Mg₂Cu₃Si (space group P6₃/mmc) (single-crystalline, (0001) top surface, in-plane current with I ⟂ [112̄0], specularity parameter p = 0 at all surfaces) was studied in r²SCAN + a Boltzmann size-effect model (remark: not checked against measurements; its bulk resistivity comes from a calculation that missed its lab check), where its ρ_film (5 nm, 295 K) equals 22.0 μΩ cm, its ρ_film (10 nm, 295 K) equals 16.8 μΩ cm and its ρ_film (20 nm, 295 K) equals 13.7 μΩ cm.